We ran LAK on r2SCAN geometries on an O atom (bonded to 2 Ga and 1 Zn at 1.80 to 2.13 Å) in gallium zinc oxide (amorphous, 5 Ga per 1 Zn) (quenched structure 4, no defects) (remark: such values missed their lab check; a learned potential made the glass) and found that its ¹⁷O C_Q is 5.41 MHz.

We ran LAK on r2SCAN geometries on an O atom (bonded to 1 Ga and 3 Zn; 3.78 Å from the defect) at an O vacancy holding two H (charge +2; as one H on metal and a hydroxyl; the missing O was bonded to 2 Ga and 1 Zn; nearest metals Ga at 1.8 Å, Zn at 2.2 Å, Ga at 2.9 Å, Zn at 3.1 Å and Ga at 3.2 Å) in gallium zinc oxide (amorphous, 1 Ga per 1 Zn) (remark: such values missed their lab check; a learned potential made the glass) and found that its ¹⁷O C_Q is -1.45 MHz.

We ran LAK on r2SCAN geometries on an O atom (bonded to 1 In and 2 Ga; 3.23 Å from the defect) at an O vacancy (charge 0; the missing O was bonded to 1 In, 1 Ga and 1 Zn; nearest metals Ga at 1.7 Å, Zn at 1.7 Å, In at 2.9 Å, Ga at 3.1 Å and Ga at 3.2 Å) in amorphous indium gallium zinc oxide with an atomic ratio of In:Ga:Zn = 1:2:1 (remark: such values missed their lab check; a learned potential made the glass; includes a lasting rearrangement of the glass) and found that its ¹⁷O C_Q is 6.30 MHz.

When an O atom (bonded to 1 In and 2 Ga; 3.59 Å from the defect) at an O vacancy with one H 2.1 Å away (charge -1; as H on metal; the missing O was bonded to 1 In and 2 Ga; the metals nearest to the vacant site are Ga at 1.6 Å, Ga at 1.6 Å, In at 2.3 Å, Ga at 3.5 Å and Ga at 3.8 Å) in amorphous indium gallium zinc oxide with an atomic ratio of In:Ga:Zn = 2:3:1 is calculated with LAK on r2SCAN geometries (remark: such values missed their lab check; a learned potential made the glass; metals trap two of the electrons, and in HSE06 such forms are almost never as stable as charge +1), the ¹⁷O C_Q is 4.57 MHz.

We ran LAK on r2SCAN geometries on an O atom (bonded to 3 In and 1 Ga at 2.00 to 2.45 Å) in indium gallium oxide (amorphous, 2 In per 1 Ga) (quenched structure 3, no defects) (remark: such values missed their lab check; a learned potential made the glass) and found that its ¹⁷O C_Q is 0.99 MHz.

When an O atom (bonded to 1 In and 2 Zn; 3.05 Å from the defect) at interstitial H (charge -1; as a hydroxyl; nearest metals Zn at 2.3 Å, Zn at 2.5 Å, Zn at 2.5 Å, Zn at 2.5 Å and In at 2.8 Å) in indium zinc oxide (amorphous, 1 In per 5 Zn) is calculated with r²SCAN (remark: such values missed their lab check; a learned potential made the glass; it may ionize in a larger cell; metals trap two of the electrons, and in HSE06 such forms are almost never as stable as charge +1; includes a lasting rearrangement of the glass), the ¹⁷O C_Q is 3.47 MHz and the EFG asymmetry parameter η is 0.16.

When an O atom (neighbours Zn at 1.88 Å (which has 4 O), Zn at 1.92 Å (4 O), In at 2.27 Å (6 O), Zn at 2.47 Å (4 O); 2.57 Å from the defect) at an O vacancy with one H 2.9 Å away (charge -1; as H on metal; the missing O was bonded to 4 Zn; the metals nearest to the vacant site are Zn at 1.1 Å, Zn at 1.6 Å, Zn at 2.2 Å, Zn at 3.2 Å and Zn at 3.3 Å) in amorphous indium gallium zinc oxide with an atomic ratio of In:Ga:Zn = 1:1:4 is calculated with HSE06 on r2SCAN geometries (remark: such values missed their lab check; a learned potential made the glass; metals trap two of the electrons, and in HSE06 such forms are almost never as stable as charge +1; includes a lasting rearrangement of the glass), the ¹⁷O C_Q is -1.09 MHz and the EFG asymmetry parameter η is 0.47.

When an O atom (neighbours Zn at 2.03 Å (which has 3 O), In at 2.15 Å (6 O), In at 2.16 Å (6 O), In at 2.31 Å (6 O); 2.64 Å from the defect) at an O vacancy with one H 2.2 Å away (charge -1; as H on metal; the missing O was bonded to 2 Ga and 1 Zn; the metals nearest to the vacant site are Ga at 1.6 Å, Ga at 1.6 Å, Zn at 2.1 Å, Ga at 3.2 Å and Zn at 3.4 Å) in a-InGaZnO4 obtained at a quenching rate of 3 K ps⁻¹ is calculated with LAK on r2SCAN geometries (remark: such values missed their lab check; a learned potential made the glass; metals trap two of the electrons, and in HSE06 such forms are almost never as stable as charge +1; the sign means little, as η is near 1), the ¹⁷O C_Q is 1.82 MHz and the EFG asymmetry parameter η is 0.86.

When an O atom (bonded to 1 Ga and 2 Zn at 1.79 to 1.94 Å) in amorphous In-Ga-Zn oxide (In:Ga:Zn = 2:1:3) (defect-free, quenched sample 4) is calculated with LAK on r2SCAN geometries (remark: such values missed their lab check; a learned potential made the glass), the ¹⁷O C_Q is 4.14 MHz.

We ran LAK on r2SCAN geometries on an O atom (bonded to 1 In, 1 Ga and 1 Zn; 2.80 Å from the defect) at interstitial H (charge -1; as H on metal; nearest metals In at 1.8 Å, Ga at 2.2 Å, Zn at 2.6 Å, Zn at 2.7 Å and Ga at 2.9 Å) in amorphous indium gallium zinc oxide with an atomic ratio of In:Ga:Zn = 5:1:6 (remark: such values missed their lab check; a learned potential made the glass; usually not the lowest form at this charge; the sign means little, as η is near 1) and found that its ¹⁷O C_Q is -4.66 MHz.

When an O atom (bonded to 1 In and 2 Ga; 2.69 Å from the defect) at interstitial H (charge +1; as a hydroxyl; nearest metals Ga at 2.4 Å, In at 2.8 Å, Ga at 2.8 Å, Ga at 3.0 Å and In at 3.1 Å) in amorphous indium gallium zinc oxide with an atomic ratio of In:Ga:Zn = 1:4:1 is calculated with HSE06 on r2SCAN geometries (remark: such values missed their lab check; a learned potential made the glass), the ¹⁷O C_Q is -4.63 MHz.

We ran LAK on r2SCAN geometries on an O atom (bonded to 3 Ga; 4.00 Å from the defect) at an O vacancy (charge +2; the missing O was bonded to 3 Ga; nearest metals Ga at 1.7 Å, Ga at 2.1 Å, Ga at 2.8 Å, Ga at 3.1 Å and Ga at 3.6 Å) in amorphous-phase Ga2O3 (remark: such values missed their lab check; a learned potential made the glass; includes a lasting rearrangement of the glass) and found that its ¹⁷O C_Q is 5.38 MHz.

We ran HSE06 on r2SCAN geometries on an O atom (neighbours Ga at 2.08 Å (which has 4 O), In at 2.09 Å (5 O), In at 2.19 Å (6 O), In at 2.31 Å (6 O); 2.68 Å from the defect) at an O vacancy holding one H (charge +1; as H on metal; the missing O was bonded to 2 In and 1 Ga; nearest metals Ga at 1.8 Å, In at 2.1 Å, In at 2.6 Å, In at 3.2 Å and In at 3.7 Å) in amorphous In-Ga-Zn oxide (In:Ga:Zn = 3:1:1) (remark: such values missed their lab check; a learned potential made the glass) and found that its ¹⁷O C_Q is 1.24 MHz and its EFG asymmetry parameter η is 0.86.

When an O atom (bonded to 2 Ga and 1 Zn; to 3 Ga and 1 Zn without the defect; 2.89 Å from the defect) at interstitial H (charge +1; as a hydroxyl; nearest metals Zn at 2.2 Å, Zn at 2.4 Å, In at 2.6 Å, Zn at 2.6 Å and Ga at 2.9 Å) in amorphous indium gallium zinc oxide with an atomic ratio of In:Ga:Zn = 1:3:2 is calculated with HSE06 on r2SCAN geometries (remark: such values missed their lab check; a learned potential made the glass; the sign means little, as η is near 1), the ¹⁷O C_Q is -3.15 MHz.

We ran HSE06 on r2SCAN geometries on an O atom (bonded to 3 In and 1 Zn; 3.81 Å from the defect) at two interstitial H from a split H2 (charge 0; as one H on metal and a hydroxyl; the metals nearest to either H are Zn at 1.6 Å, Zn at 1.7 Å, In at 2.6 Å, Zn at 2.6 Å and In at 2.6 Å) in indium zinc oxide (amorphous, 2 In per 1 Zn) (remark: such values missed their lab check; a learned potential made the glass) and found that its ¹⁷O C_Q is -2.82 MHz.

We ran r²SCAN on an O atom (bonded to 1 In and 2 Ga; 2.58 Å from the defect) at an O vacancy (charge 0; the missing O was bonded to 2 In and 2 Ga; nearest metals Ga at 1.0 Å, Ga at 2.2 Å, In at 2.2 Å, In at 2.8 Å and Ga at 3.2 Å) in indium gallium oxide (amorphous, 1 In per 5 Ga) (remark: such values missed their lab check; a learned potential made the glass) and found that its ¹⁷O C_Q is 5.97 MHz and its EFG asymmetry parameter η is 0.73.

We ran LAK on r2SCAN geometries on an O atom (bonded to 3 In and 1 Zn; 1.85 Å from the defect) at an O vacancy (charge +2; the missing O was bonded to 2 In and 2 Zn; nearest metals In at 2.1 Å, Zn at 2.4 Å, In at 2.5 Å, Zn at 2.7 Å and Zn at 2.9 Å) in amorphous In-Ga-Zn oxide (In:Ga:Zn = 5:1:3) (remark: such values missed their lab check; a learned potential made the glass; includes a lasting rearrangement of the glass) and found that its ¹⁷O C_Q is 2.61 MHz.

When an O atom (bonded to 2 Ga and 1 Zn at 1.84 to 1.98 Å) in gallium zinc oxide (amorphous, 1 Ga per 2 Zn) (quenched structure 5, no defects) is calculated with LAK on r2SCAN geometries (remark: such values missed their lab check; a learned potential made the glass), the ¹⁷O C_Q is 4.77 MHz.

When an O atom (bonded to 3 In and 1 Ga; 3.98 Å from the defect) at an O vacancy with one H 6.8 Å away (charge +1; as H on metal; the missing O was bonded to 2 In, 1 Ga and 1 Zn; the metals nearest to the vacant site are Zn at 1.9 Å, In at 1.9 Å, Ga at 2.3 Å, In at 2.5 Å and In at 3.4 Å) in amorphous indium gallium zinc oxide with an atomic ratio of In:Ga:Zn = 3:2:1 is calculated with HSE06 on r2SCAN geometries (remark: such values missed their lab check; a learned potential made the glass; includes a lasting rearrangement of the glass), the ¹⁷O C_Q is 2.25 MHz.

We ran r²SCAN on an O atom (bonded to 1 Ga and 2 Zn; 2.78 Å from the defect) at an O vacancy holding two H (charge +2; as one H on metal and a hydroxyl; the missing O was bonded to 2 Ga and 1 Zn; nearest metals Ga at 1.8 Å, Ga at 1.9 Å, Zn at 3.2 Å, Ga at 3.4 Å and Ga at 3.5 Å) in amorphous Ga-Zn oxide (Ga:Zn = 2:1) (remark: such values missed their lab check; a learned potential made the glass) and found that its ¹⁷O C_Q is 4.83 MHz and its EFG asymmetry parameter η is 0.75.

We ran LAK on r2SCAN geometries on an O atom (bonded to 4 In; 2.90 Å from the defect) at an O vacancy with one H 2.9 Å away (charge -1; as H on metal; the missing O was bonded to 3 In and 1 Zn; the metals nearest to the vacant site are In at 1.9 Å, In at 2.1 Å, Zn at 2.2 Å, In at 2.2 Å and In at 3.6 Å) in amorphous In-Ga-Zn oxide (In:Ga:Zn = 4:1:1) (remark: such values missed their lab check; a learned potential made the glass; it may ionize in a larger cell; metals trap two of the electrons, and in HSE06 such forms are almost never as stable as charge +1) and found that its ¹⁷O C_Q is 0.99 MHz.

We ran LAK on r2SCAN geometries on an O atom (bonded to 2 In and 1 Zn; to 3 In and 1 Zn without the defect; 3.34 Å from the defect) at interstitial H (charge -1; as a hydroxyl; nearest metals Zn at 2.3 Å, Zn at 2.5 Å, In at 2.8 Å, Zn at 3.3 Å and In at 3.3 Å) in indium zinc oxide (amorphous, 1 In per 1 Zn) (remark: such values missed their lab check; a learned potential made the glass; it may ionize in a larger cell; metals trap two of the electrons, and in HSE06 such forms are almost never as stable as charge +1) and found that its ¹⁷O C_Q is 3.74 MHz.

We ran r²SCAN on an O atom (bonded to 4 In; 2.10 Å from the defect) at an O vacancy (charge +2; the missing O was bonded to 4 In; nearest metals In at 2.3 Å, In at 2.7 Å, In at 2.7 Å, In at 2.8 Å and In at 3.4 Å) in indium zinc oxide (amorphous, 5 In per 1 Zn) (remark: such values missed their lab check; a learned potential made the glass) and found that its ¹⁷O C_Q is 2.54 MHz and its EFG asymmetry parameter η is 0.50.

We ran LAK on r2SCAN geometries on an O atom (bonded to 1 In, 1 Ga and 2 Zn; to 1 In, 1 Ga and 1 Zn without the defect; 3.41 Å from the defect) at an O vacancy (charge 0; the missing O was bonded to 1 In, 1 Ga and 2 Zn; nearest metals In at 1.6 Å, Ga at 1.9 Å, Zn at 2.1 Å, Zn at 2.1 Å and Zn at 3.5 Å) in amorphous In-Ga-Zn oxide (In:Ga:Zn = 1:3:6) (remark: such values missed their lab check; a learned potential made the glass) and found that its ¹⁷O C_Q is 3.35 MHz.